Formula	Symmetry	System	Method	Remark	Result
wurtzite BeO	P63mc	As on O's site, neutral, 1 unpaired electron, 1e20 defects/cm³, averaged over directions	PBEsol (partly with r2SCAN force constants) + T-matrix and Boltzmann transport	the same calculation in r2SCAN missed its lab check; leaves out scattering by the defect's spin or reorientation; from a small supercell, whose images affect the defect strongly; rough, as an atom is too loosely held to be harmonic	κ_ph at 300 K for a 20 nm phonon-boundary scattering length 38.5 W/m·K; κ_ph at 300 K for a 100 nm phonon-boundary scattering length 71.0 W/m·K; κ_ph at 300 K for a 1000 nm phonon-boundary scattering length 93.2 W/m·K
(1̄11)-oriented monoclinic HfO₂ with a hydroxylated surface holding 2.3 terminal OH, 2.3 bridged OH and 2.3 H₂O per square nanometre	-	Cl atom (in Cl4Si2; bonded to Si; one of 4 alike) of reacted Si2Cl6 (split into Cl4Si2 (on O) and 2 × Cl (on Hf)), adsorbate coverage of 0.76 per nm²	HSE06 ΔSCF on r2SCAN+rVV10 geometries	its lab check passed, but had no case like this; other products may be lower	E_B(Cl 2p3/2) (adsorbate-free surface E_vac = 0, calibrated to one experimental line) 204.51 eV
a-In–Ga–Zn–O with cation ratio In:Ga:Zn = 5:1:6	-	O atom (bonded to 3 In and 1 Ga; 3.04 Å from the defect) at an O vacancy (charge +2; the missing O was bonded to 3 In; nearest metals In at 2.1 Å, In at 2.3 Å, In at 2.4 Å, In at 3.0 Å and In at 3.2 Å)	DFT (r2SCAN)	such values missed their lab check; a learned potential made the glass	¹⁷O QCC (C_Q) -1.98 MHz; asymmetry parameter of the nuclear quadrupole interaction 0.66
hydroxyl-terminated alpha-Al₂O₃(11̄02) with 4.1 terminal and 4.1 bridging OH groups per square nanometer	-	intact adsorbed EtOH, adsorbate coverage of 0.82 per nm²	r2SCAN on r2SCAN+rVV10 geometries	-	ΔE_vac (adsorbate-covered minus adsorbate-free surface) -0.38 eV
reaction Al(N(CH3)2)2* → Al(N(CH3)2)* + N(CH3)2* on Al-terminated D023-ZrAl3(110)	-	-	r2SCAN+rVV10//rev-vdW-DF2	this method puts whole depositions too far uphill	reaction energy with each species adsorbed separately -0.01 eV
wurtzite AlN	P63mc	Mg on Al's site next to Zr on Al's site, charge +1, spin 1/2, about Cs symmetry, nucleus: Zr with 5 N at 2.03 to 2.91 Å, part of the defect, 5.03 Å from the atom with the most spin	hybrid DFT (HSE06)	-	e²qQ/h (⁹¹Zr) -15.3 MHz; nuclear quadrupole coupling asymmetry η 0.39; Voronoi spin population of the atom 0.002 electrons; l = 0 projected spin population in the atom's PAW sphere 0.001 electrons; d-projected spin magnetization within the atom's PAW sphere 0.001 electrons
oxygen interstitial close to the amorphous HfO₂/amorphous InGaZnO₄ interface	-	interface 1, 3.8 Å deep in a-HfO₂, charge +2 bonded to 3 Hf, charge -2 bonded to 1 Ga + 2 Hf + 1 In	HISS	one site in one model; a metastable level in HSE06; the defect moves or rebonds away from this site; its depth differs with its charge; the same calculation in HSE06 missed its lab check	(-1/-2) charge transition level above the VBM of amorphous InGaZnO₄ 1.54 eV
ZnInGaO4	R3m	Pt on Zn's site, ordered model, charge +2, 2 unpaired electrons, no free-carrier scattering, averaged over directions	HSE06 (partly with r2SCAN force constants) + T-matrix and Boltzmann transport	the same calculation in r2SCAN missed its lab check on dopants that give free carriers; the defect's scattering is probably a little low; leaves out scattering by the defect's spin or reorientation; the real, disordered material conducts heat much less well	defect density threshold for 50% suppression of κ_ph at T = 300 K 2.3e+20 per cm³
Hf on Si's site near the interface of monoclinic HfO2(001) on amorphous SiO2	-	2.6 Å from interface 2 in a-SiO₂, coordinated by 4 O	HISS	one site in one model; includes a wider rearrangement of the stack; involves a charge at which the stack's own anions bond to each other; its depth differs with its charge; the same calculation in HSE06 missed its lab check	ε(+2/0) − E_VBM (monoclinic HfO₂) 1.99 eV
a shorted capacitor of wurtzite Ga0.67Sc0.33N (0001) between V-ended VN(111) electrodes	-	8 cation planes thick, ordered alloy with zigzag chains of the rarer cation, rock-salt VN strained to fit the film, single domain	PBEsol on r2SCAN+rVV10 geometries	not checked against measurements; an interface reacted; rough, as the potential in the film isn't linear	electric field across the film thickness (negative when opposing the polarisation) 0.1 MV/cm
V₂N (divanadium nitride)	P3̄1m	F bound to the N vacancy, energetically preferred site on the N sublattice	DFT (r2SCAN)	not checked against measurements	base-10 logarithm of the number of vacancies per host atom needed to bind half of the fluorine atoms at 100 °C -14.6; base-10 logarithm of the number of vacancies per host atom needed to bind half of the fluorine atoms at 400 °C -8.4; base-10 logarithm of the number of vacancies per host atom needed to bind half of the fluorine atoms at 800 °C -5.5
bare rutile SnO2(110)	-	ordered monolayer of the carboxylic acid C12H22O2 (R-COOH → RCOO* + H*, R = undec-10-enyl, H* on a surface anion)	r2SCAN+rVV10 on rev-vdW-DF2 geometries	this kind of calculation missed its lab check; sensitive to the slab's thickness; at one density or more, not every molecule is bonded to the surface; at one density or more, protons moved, so the layer isn't quite the equation's product	surface density that minimises the energy per adsorbed molecule (2.33, 3.11 and 4.66 compared) 2.33 molecules/nm²
W(110) (clean surface)	-	Cl atom (bonded to 3 W of the surface; one of 2 alike) of reacted WCl6 (split into Cl4W (on W) and 2 × Cl (on W)), adsorbate coverage of 0.88 per nm²	r2SCAN+rVV10	other products may be lower	length of the shortest bond from chlorine to surface tungsten 2.49 Å; distance from Cl to the farthest surface W atom bonded to it 2.59 Å; Δz above the uppermost heavy atom of the adsorbate-free surface 1.9 Å
solid CuCl	F-43m	etch reaction CuCl(s) + iPrOH(g) → Cu(OiPr)(g) + HCl(g)	RPBE//r2SCAN+rVV10	only r2SCAN+rVV10 has a lab check's verdict	overall ΔE per removed atom 2.58 eV
alpha-quartz silica	-	S_{O}–Zr_{Si}, q = -1, S = 1/2, approximately C1 symmetry	DD-PBE0 on HSE06 geometries	-	combined contribution of all oxygen atoms to the net spin magnetisation 0.22 electrons; combined contribution of all sulfur atoms to the net spin magnetisation 0.05 electrons; combined contribution of all silicon atoms to the net spin magnetisation 0.06 electrons; combined contribution of all zirconium atoms to the net spin magnetisation 0.68 electrons
reaction AlH3(N(CH3)3)* → AlH3* + N(CH3)3* on Al/Rh-terminated RhAl(110) precovered with 15.8 Al per nm²	-	simulation cell of 1.01 nm² in the surface plane	optB88-vdW//rev-vdW-DF2	the same calculation in rev-vdW-DF2 missed its lab check on clean surfaces' barriers; the surface itself rearranges; an adsorbed state may be short-lived; the barrier may be too high, as the path starts above the reactants' lowest state	energy barrier for the surface reaction from the adsorbed initial state 0.75 eV
bare Nb(110)	-	ordered monolayer of the thiol C18H38S (R-SH → RS* + ½ H2, R = octadecyl), 4.34 molecules per nm², 1 per cell	rev-vdW-DF2	this kind of calculation missed its lab check; such changes were mostly too negative	ΔΦ -2.13 eV
HfZrO4	Pc	Al on Zr's site next to Ti on Hf's site, polar orthorhombic phase, Hf and Zr in alternate (001) planes, charge 0, spin 1/2, about C1 symmetry, nucleus: Ti with 7 O at 1.89 to 2.60 Å, part of the defect, 3.21 Å from the atom with the most spin	hybrid DFT (HSE06)	transition-metal guests' couplings missed their lab check; a lower, rearranged state exists	isotropic HFCC of titanium-47 0.26 MHz; A_dip(⁴⁷Ti) (A∥ = A_iso + 2A_dip) -0.15 MHz
oxygen interstitial close to the amorphous Al₂O₃/amorphous In₃GaZn₂O₈ interface	-	interface 2, 6.2 Å into a-In₃GaZn₂O₈, bonds to 1 In + 2 O (q = +2) and to 2 In + 1 Zn (q = -2)	DFT (r2SCAN)	one site in one model; a metastable level in HSE06; the glass itself may hold the carrier; the same calculation in HSE06 missed its lab check	(+1/0) charge transition level above the VBM of amorphous In₃GaZn₂O₈ 0.30 eV
rhombohedral lanthanum aluminate	R3̄c	Li_{La} center	r2SCAN with HSE06 band edges	a further charge may be stable	highest stable defect charge state 0.00 e; lowest stable charge state q -2 e
4H-silicon carbide	-	B_{Si}–Mg_{Si}, 4H polytype, charge -1, spin 1, on the quasi-cubic site of Si and the quasi-cubic site of Si, about C1 symmetry, nucleus: Si with 4 C at 1.88 to 1.90 Å, 1.88 Å from the atom with the most spin	hybrid DFT (HSE06)	the ground state is unsure; the isotropic part lacks core polarization	isotropic part of the ²⁹Si hyperfine tensor 17.0 MHz; anisotropic ²⁹Si hyperfine constant b (A∥ = a + 2b) -0.37 MHz
diffusion of the pair of substitutional Cu and a vacancy on Ti sites along the Σ17 (410)[001] symmetric tilt grain boundary in rock-salt TiN	-	-	DFT-PBEsol	not checked against measurements	point-defect segregation energy from bulk TiN (negative if exothermic) -1.42 eV
gaseous HfCp2Cl	-	name: chlorobis(cyclopentadienyl)hafnium	binary-encounter-Bethe (BEB) theory on G0W0 levels//ωB97X-D3(BJ)	not checked against measurements	total ionisation cross section σ_ion for 8 eV electrons 0.558 Å²; total ionisation cross section σ_ion for 10 eV electrons 1.52 Å²; total ionisation cross section σ_ion for 12 eV electrons 3.57 Å²; total ionisation cross section σ_ion for 15 eV electrons 7.62 Å²; total ionisation cross section σ_ion for 20 eV electrons 14.7 Å²; total ionisation cross section σ_ion for 30 eV electrons 24.5 Å²
a-In–Ga–Zn–O with cation ratio In:Ga:Zn = 1:3:6	-	O atom (bonded to 1 In and 2 Zn; to 1 In and 3 Zn without the defect; 3.42 Å from the defect) at an O vacancy with one H 2.4 Å away (charge -1; as H on metal; the missing O was bonded to 2 In, 1 Ga and 1 Zn; the metals nearest to the vacant site are In at 1.7 Å, Ga at 1.9 Å, Zn at 2.3 Å, In at 2.6 Å and Zn at 3.4 Å)	DFT (r2SCAN)	such values missed their lab check; a learned potential made the glass; it may ionize in a larger cell; metals trap two of the electrons, and in HSE06 such forms are almost never as stable as charge +1	¹⁷O QCC (C_Q) 4.73 MHz; asymmetry parameter of the nuclear quadrupole interaction 0.54
gaseous Ni(OH)(dmap)	-	name: (1-dimethylamino-2-propoxo)(hydroxo)nickel	binary-encounter-Bethe (BEB) theory on G0W0 levels//ωB97X-D3(BJ)	not checked against measurements	Maxwellian electron-impact ionization rate coefficient at T_e = 2 eV 5e-16 m³/s; Maxwellian electron-impact ionization rate coefficient at T_e = 3 eV 4.1e-15 m³/s; Maxwellian electron-impact ionization rate coefficient at T_e = 5 eV 2.7e-14 m³/s; Maxwellian electron-impact ionization rate coefficient at T_e = 10 eV 1.5e-13 m³/s
amorphous In-Ga mixed oxide with a molar In-to-Ga ratio of 1:5	-	O atom (bonded to 1 In and 2 Ga at 1.83 to 2.13 Å), sample 6, generated by quenching, no defect introduced	r2SCAN with semicore states	such values missed their lab check; a learned potential made the glass	¹⁷O QCC (C_Q) 6.13 MHz
an intermediate of the gas-phase ligand exchange RhCl3 + GeH4 → RhHCl2 + GeH3Cl	-	singlet, whose only reacting bonds are the old Rh-Cl and the new Rh-H	ωB97X-D3(BJ)	-	d(Ge–Cl) for the bond formed by the reaction 2.77 Å; Mayer bond index of the Ge-Cl bond that the reaction creates 0.19
wz-ZnO(101̄0) surface, modified from bare by replacing O with 2 Cl (0.7 nm⁻²)	-	recoil ejection of ZnCl from the surface, outward normal kick, whole ZnCl moiety with shared ligands, anchored by 2 Zn-O, 1 Zn-Cl and 1 Cl-Zn bonds, Zn 1.71 Å below the highest atom, 1.34 nm² cell, 0 K	r2SCAN molecular dynamics	not checked against measurements	estimated kinetic energy of outward center-of-mass motion of escaped ZnCl₂ for a recoil of 8.061 eV 0.74 eV; estimated kinetic energy of outward center-of-mass motion of escaped ZnCl₂ for a recoil of 8.623 eV 1.08 eV
wurtzite GaN	P63mc	Ca on Ga's site next to P on N's site, net spin 1 μB at charge +2 and 0 μB at charge +1, in a metastable form at charge +1	HISS	it has rearranged away from the named sites; one charge is never the lowest (negative U); such values missed their lab check	vertical photoluminescence energy for electron capture at charge +2 2.07 eV; vertical excitation energy from the defect level to the CBM, initial charge state +1 3.77 eV; vertical photoluminescence energy for hole capture at charge +1 0.29 eV; optical ionization energy (vertical) for hole detrapping from charge +2 1.99 eV
clean C54-TiSi₂(001)	-	C atom (bonded to 4 C) of intact adsorbed dicobalt hexacarbonyl tert-butylacetylene, adsorbate coverage of 0.64 per nm²	r2SCAN on r2SCAN+rVV10 geometries	the thin slab distorts; the surface is metastable, as it has a lower form; partly dissociated, with a bond stretched by over 18%; a charge-transfer final state, so the main line may lie higher	Bader charge on core-ionised C, counting the hole's positive charge -0.98 e; screening electrons gained by the adsorbate with the core hole (Bader count, which overstates charge transfer) 0.80
ZnO (space group P63mc) with 1.39% P occupancy of the Zn sites (5.9×10²⁰ P atoms per cm³)	-	periodically repeated neutral impurity with 3m point symmetry, at the pure host's r2SCAN lattice constants, SOC not included	DFT (r2SCAN)	not checked against measurements	shift of the lowest VBM sublevel (doped − undoped) -0.315 eV; share of the valence-band-edge spectral weight in the lowest split level 19 %; doping-induced shift of the second-lowest sublevel of the split valence band edge 0.108 eV; spectral weight carried by the second-lowest component of the split valence band maximum 68 %
the gas-phase protolysis SnCl4 + CH3C(O)OH → Sn(CH3C(O)O)Cl3 + HCl	-	-	ωB97X-D3(BJ)	-	first reactant's reacting Sn–Cl bond length 2.28 Å; Mayer bond order (MBO) of the reactive Sn–Cl bond in the first reactant 1.04; q(Sn) (Hirshfeld, reactant 1) 0.56 e; second reactant's reacting H–O bond length 0.97 Å; Mayer bond order of the reacting H-O bond in the second reactant 0.95